Computed values

rubidium carbonate [P21/c, No. 14] by r2SCAN meta-GGA → √⟨u_a²⟩ of O at 298 K 0.135 Å, root-mean-square displacement of oxygen atoms along b at 298 K 0.144 Å, root-mean-square displacement of oxygen along the c axis at 298 K 0.200 Å
wurtz-stannite Cu2HgSiS4 by r2SCAN meta-GGA → one-dimensional √⟨u²⟩ for Hg at 0 K 4.3 pm, one-dimensional √⟨u²⟩ for Hg at 300 K 14.0 pm
BaPdS2 [Cmcm, No. 63] by r²SCAN+rVV10 → slope of ω(P) for the highest-energy phonon 4.7 cm-1/GPa, Gruneisen parameter of the highest phonon mode 0.67, minimum Grüneisen coefficient of vibrational modes with wavenumbers of at least 50 cm-1 -0.1, bulk modulus B 49 GPa
Ca3Si2As4 [C2/c, No. 15], 600 K by r2SCAN meta-GGA → lattice thermal conductivity along the a axis 2.3 W/(m K), κL along b 2.0 W/(m K), lattice thermal conductivity along the c axis 2.3 W/(m K)